Simulation summary

Crystal; System; Method; Remark; Transition-state energy (relative to the separated reactants) [eV]; Activation barrier (from the adsorbed state) [eV]; Shift of the transition-state energy by the inhibitor (inhibited less uninhibited surface, each at its best site) [eV]
amorphous SiO2 with 4.1×10¹⁴ OH/cm²; "reaction O-H* + Mo(cht)(CO)3 → O-Mo(CO)3(cht·H)* (Mo(cht)(CO)3 = tricarbonyl(cycloheptatriene)molybdenum) at a full inhibitor layer of trimethoxy(propyl)silane (bound by Si(nPr)(OMe)3 + H* → SiC5H13O2* + CH4O; 2.8 per nm²), 1.45 nm² cell"; optB88-vdW//r²SCAN+rVV10; "not checked against measurements; from a constrained structure, not a true saddle; one patch of a glass that a learned potential made; the slab has a lower form"; 2.06; 2.85; 2.31